First-principles data

Within r2SCAN+rVV10, the reaction O-H* + InMe3 → O-InMe2* + CH4 (first ligand exchange) on hydroxylated rutile SnO2(110) at terminal and bridging OH coverages of 4.7 and 4.7 per nm² (1.29 nm² supercell) (remark: other bonds change too; sensitive to the slab's thickness) is found to have a bond distance of the new In-O bond in the product state of 2.17 Å.